Computed values

Q: What does CHGNet 0.3.0 (machine-learned potential) give for antiperovskite ZnNi₃C (+1.6% biaxial strain parallel to (001))?
A: The energy relative to the unstrained cell is 4.894 meV/atom and the mean in-plane stress, positive in tension is 4.329 GPa.

Task: estimate the r²SCAN result for Cu₈NbTaTi₂ [C2/m, No. 12] (-2% biaxial strain parallel to (010)).
Answer: longest distance from Ta to its first shell of neighbours 2.726 Å and strain normal to the (010) plane 1.409 %